DFT (r2SCAN) predicts that CaInAlS4 (I-4) (remark: without LO-TO splitting) has a highest phonon wavenumber at q = 0 (without LO–TO splitting) of 447 1/cm.

r2SCAN+rVV10 gives KGeP (P63mc) a calculated VBM–CBM gap of 1.01 eV.